| Crystal | Symmetry | Case | Method | Remark | Density of states at the Fermi level [states/(eV atom)] |
|---|---|---|---|---|---|
| Al<sub>3</sub>Ti (titanium trialuminide) | I4/mmm, #139 | Ti lattice sites left vacant at random, D0₂₂ structure, 6.2 defects per 100 lattice sites, i.e. 25% of the Ti sublattice | GGA-PBEsol | - | 0.46 |
| PtAl intermetallic | P2<sub>1</sub>3, #198 | freestanding (100) thin film (t = 0.49 nm), 4 atomic layers, both surfaces Al/Pt-terminated and cleaved 0.92 Å above the next Al/Pt layer | PBEsol on rescaled r2SCAN geometries | - | 0.364 |
| ZrN | Fm-3m | free-standing 0.23 nm thick (100) film, 1 atomic layer | PBEsol + non-self-consistent spin-orbit coupling on rescaled r2SCAN geometries | a slightly lower magnetic state may exist | 0.850 |
| W<sub>2</sub>N (ditungsten nitride) | I4<sub>1</sub>/amd, #141 | H randomly substituted for N, N-site fraction 19%, overall site fraction 6.2/100 | r2SCAN on PBEsol geometries | - | 0.42 |